First-principles data

| crystal | case | functional | remark | 0 K bond dissociation energy [eV] |
|---|---|---|---|---|
| the gas-phase dissociation NbF5 → NbF4 + F | - | CCSD(T)//ωB97X-D3(BJ) | not checked against measurements | 5.32 |
| gas-phase dissociation SnH3(tBu) → SnH3 + tBu | - | ωB97M-V//ωB97X-D3(BJ) | not checked against measurements | 2.48 |
| gas-phase dissociation TeH(OSiMe3) → TeH + OSiMe3 | - | PBE0-D3(BJ)//ωB97X-D3(BJ) | not checked against measurements | 2.53 |
| gas-phase dissociation (CH2SiH2)2 → C2H7Si2 (SMILES [CH]1[SiH2]C[SiH2]1) + H | parent molecule: 1,3-disilacyclobutane | B2GP-PLYP-D3(BJ)//ωB97X-D3(BJ) | not checked against measurements | 4.11 |
| gas-phase dissociation Sc(OMe)3 → Sc(OMe)2 + OCH3 | - | PBE0-D3(BJ)//ωB97X-D3(BJ) | not checked against measurements | 4.65 |
| gas-phase dissociation Ag(CNMe) → Ag + CNMe | CNMe: methyl isocyanide | r2SCAN-D4//ωB97X-D3(BJ) | not checked against measurements | 0.46 |
| vapor-phase elimination of atomic F from ClF3 to give ClF2 | - | ωB97M-V//ωB97X-D3(BJ) | not checked against measurements | 2.01 |
| gas-phase dissociation HfCp(OMe) → Hf(OMe) + Cp | - | PBE0-D3(BJ)//ωB97X-D3(BJ) | not checked against measurements | 4.29 |